At the ωB97M-V/SMD//B3LYP-D4 level, OH⁻-mediated Si–O bond scission in the SiO$_{2}$ model cluster Si(OH)F$_{2}$-OSiH$_{3}$ in water (1 extra explicit H2O, 1 M etchant, associative mechanism) (remark: this method missed its lab check; with so few waters the separated reactants lie too high, so the etchant seems too reactive) shows a Gibbs free energy of the reactant complex relative to the separated reactants at 25 °C of -63.1 kJ/mol, a ΔG(separated reactants → TS1) for Si-O formation with 2 H transfers at 25 °C of -3.7 kJ/mol, a ΔG(INT) vs. separated reactants (adduct, 25 °C) of -87.4 kJ/mol, a free-energy change from the separated reactants to the second transition state (Si–O bond scission accompanied by hydrogen transfer) at 25 °C of -22.8 kJ/mol and a Gibbs free energy change from the separated reactants to the product complex at 25 °C of -76.6 kJ/mol. According to PBE0-D3(BJ)/SMD//B3LYP-D4, the rupture of the Si–N linkage of Si(NH$_{2}$)$_{3}$–NHSiF$_{3}$ (a molecular model of silicon nitride) by HF and H$_{3}$O⁺ acting together in water (explicit solvation by 3 extra waters, 1 molar etchant in preassociated form, associative channel) (remark: this method missed its lab check) has a Gibbs free energy of the reactant complex relative to the separated reactants at 25 °C of -33.6 kJ/mol, a ΔG of the first intermediate (adduct) vs. separated reactants at 25 °C of -62.5 kJ/mol, a free energy of intermediate 2 (an adduct) with respect to the isolated reactants at 25 °C of -105.7 kJ/mol, a ΔG(TS3, Si–O formation) vs. separated reactants at 25 °C of -76.6 kJ/mol, a free energy of adduct intermediate IM3 with respect to the isolated reactants at 25 °C of -92.1 kJ/mol and a relative Gibbs energy of TS4 (4 H transfers, 25 °C, separated reactants taken as zero) of -88.6 kJ/mol. At the ωB97M-V/SMD//B3LYP-D4 level, aqueous H$_{2}$O$_{2}$ with NH$_{3}$ oxidizing the Ge-Ge bond of the germanium model cluster GeH(GeH$_{3}$)$_{2}$-GeH$_{3}$ (3 additional explicit water molecules, 1 M preassociated etchant, single-step oxidation) (remark: this method missed its lab check) shows a Gibbs free energy of the reactant complex relative to the separated reactants at 25 °C of 21.5 kJ/mol, a free-energy barrier relative to infinitely separated reactants, 2 Ge-O bonds form, Ge-Ge breaks, O-O breaks, 25 °C of 145.4 kJ/mol and a Gibbs free energy change from the separated reactants to the product complex at 25 °C of -318.4 kJ/mol. At the ωB97M-V/C-PCM//B3LYP-D4 level, Si–Ge bond oxidation by aqueous H$_{2}$O$_{2}$/HCl in the SiH(GeH$_{3}$)(OH)-GeH$_{3}$ cluster model of SiGe (3 extra explicit H2O, preassociated etchant at 1 mol/L, multistep oxidation) (remark: this method missed its lab check) shows a Gibbs free energy of the reactant complex relative to the separated reactants at 25 °C of 22.5 kJ/mol, a free energy of TS1 (Si–O formation with H transfer) relative to the isolated reactants at 25 °C of 43.7 kJ/mol, a ΔG(INT) vs. separated reactants (adduct, 25 °C) of 38.6 kJ/mol, a G$_{rel}$ of TS2 (Ge–O formation, Si–Ge and O–O scission, H-transfer, 25 °C, zero at isolated reactants) of 92.5 kJ/mol and a Gibbs free energy change from the separated reactants to the product complex at 25 °C of -451.2 kJ/mol. According to PBE0-D3(BJ)/SMD//B3LYP-D4, the splitting of the Si–H bond of the silicon-mimicking cluster Si(SiH$_{3}$)$_{2}$(OH)-H by a water molecule with NH$_{3}$ assisting in aqueous media (1 M etchant, 3 more waters treated explicitly, associative channel) (remark: this method missed its lab check) has a Gibbs free energy of the reactant complex relative to the separated reactants at 25 °C of 8.4 kJ/mol, a free energy of TS1 (Si–O formation with H transfer) relative to the isolated reactants at 25 °C of 44.9 kJ/mol, a ΔG of the first intermediate (adduct) vs. separated reactants at 25 °C of 42.6 kJ/mol, a Gibbs free energy of the second intermediate (bond cleaved, new group on the central atom) relative to the separated reactants at 25 °C of 53.0 kJ/mol and a Gibbs free energy change from the separated reactants to the product complex at 25 °C of -48.5 kJ/mol. According to ωB97M-V/C-PCM//B3LYP-D4, the aqueous cleavage of the Si-N bond of SiCl(OH)2-NHSiH3 (a cluster model of nitride with leftover Cl) by two HF (explicit solvation by 3 extra waters, 1 molar etchant in preassociated form, associative channel) (remark: this method missed its lab check) has a Gibbs free energy of the reactant complex relative to the separated reactants at 25 °C of 32.3 kJ/mol, a ΔG(separated reactants → TS1) for Si-F formation with 2 H transfers at 25 °C of 57.4 kJ/mol, a ΔG of the first intermediate (adduct) vs. separated reactants at 25 °C of 17.6 kJ/mol, a ΔG(separated reactants → TS2) at 25 °C (H transfer) of 18.5 kJ/mol, a free energy of intermediate 2 (an adduct) with respect to the isolated reactants at 25 °C of -20.0 kJ/mol and a Gibbs energy ΔG of the Si–N bond-breaking transition state TS3 at 25 °C referenced to infinitely separated reactants of 5.9 kJ/mol. According to PBE0-D3(BJ)/SMD//B3LYP-D4, the splitting of the Si–Si bond of the SiGe model cluster Si(OH)$_{3}$-Si(SiH$_{3}$)$_{2}$GeH$_{3}$ in water with OH⁻ as the etching species (1 M etchant, 3 more waters treated explicitly, associative channel) (remark: this method missed its lab check) has a Gibbs free energy of the reactant complex relative to the separated reactants at 25 °C of -26.2 kJ/mol, a free energy of TS1 (Si–O formation with H transfer) relative to the isolated reactants at 25 °C of 38.6 kJ/mol, a ΔG of the first intermediate (adduct) vs. separated reactants at 25 °C of 10.7 kJ/mol, a Gibbs free energy of the second intermediate (bond cleaved, new group on the central atom) relative to the separated reactants at 25 °C of -55.8 kJ/mol, a ΔG(TS3, H transfer) vs. separated reactants at 25 °C of -35.2 kJ/mol and a Gibbs free energy change from the separated reactants to the product complex at 25 °C of -85.9 kJ/mol. According to ωB97M-V/SMD//B3LYP-D4, HF-induced Si-Cl cleavage in Si(SiH$_{3}$)$_{3}$-Cl (halogen-etched Si cluster model, aqueous) (1 M etchant, 6 more waters treated explicitly, associative channel) (remark: this method missed its lab check) has a Gibbs free energy of the reactant complex relative to the separated reactants at 25 °C of 30.3 kJ/mol, a ΔG(INT) vs. separated reactants (adduct, 25 °C) of 1.9 kJ/mol and a Gibbs free energy change from the separated reactants to the product complex at 25 °C of -14.9 kJ/mol. At the r²SCAN-D4/SMD//B3LYP-D4 level, Si–N bond cleavage in Si(NH$_{2}$)$_{2}$F-NHSiH$_{3}$ (a silicon nitride cluster model) by HF$_{2}$⁻ with NH$_{4}$⁺ in aqueous solution (explicit solvation by 3 extra waters, 1 molar etchant in preassociated form, associative channel) (remark: this method missed its lab check) shows a Gibbs free energy of the reactant complex relative to the separated reactants at 25 °C of 12.7 kJ/mol, a ΔG of the first intermediate (adduct) vs. separated reactants at 25 °C of -36.9 kJ/mol, a free energy of intermediate 2 (an adduct) with respect to the isolated reactants at 25 °C of -30.8 kJ/mol, a ΔG(TS3, Si–O formation) vs. separated reactants at 25 °C of -13.0 kJ/mol and a free energy of adduct intermediate IM3 with respect to the isolated reactants at 25 °C of -61.5 kJ/mol. According to ωB97M-V/C-PCM//B3LYP-D4, water-induced Al–N bond scission in aqueous AlCl2(H2O)-NH2 (a molecular model of AlN) (3 further explicit waters, in pure water, hydrolysis) (remark: this method missed its lab check; includes the metal's uptake of water; the metal may hold too few waters) has a Gibbs free energy of the reactant complex relative to the separated reactants at 25 °C of -19.2 kJ/mol, an activation free energy ΔG‡ for breaking the Al-N bond at 25 °C (referenced to infinitely separated reactants) of 26.1 kJ/mol and a Gibbs free energy change from the separated reactants to the product complex at 25 °C of -24.8 kJ/mol. At the PBE0-D3(BJ)/SMD//B3LYP-D4 level, F⁻ attack on an AlF$_{2}$(H$_{2}$O)-OAl(OH)$_{2}$(H$_{2}$O) cluster representing Al$_{2}$O$_{3}$ with Al–O bond rupture in aqueous medium (3 additional explicit water molecules, 1 M etchant, pathway in which the metal first binds the incoming group) (remark: this method missed its lab check; includes the metal's uptake of water; the metal may hold too few waters; forms with a further bridge, which can be much lower, were left out) shows a Gibbs free energy of the reactant complex relative to the separated reactants at 25 °C of -18.0 kJ/mol. According to ωB97M-V/SMD//B3LYP-D4, the aqueous oxidation of the Si-Si bond of SiH2-SiH2 in the ring SiH2(SiH2)5 (a cluster model of amorphous silicon) by H2O2 (stepwise oxidation mechanism, 3 additional explicit waters, etchant concentration 1 mol/L) (remark: this method missed its lab check) has a Gibbs free energy of the reactant complex relative to the separated reactants at 25 °C of 29.5 kJ/mol, a ΔG(INT) vs. separated reactants (adduct, 25 °C) of 107.0 kJ/mol, a Gibbs free energy of TS2 (Si–O formation, Si–Si and O–O cleavage, H transfer) relative to the separated reactants at 25 °C of 128.7 kJ/mol and a Gibbs free energy change from the separated reactants to the product complex at 25 °C of -453.5 kJ/mol.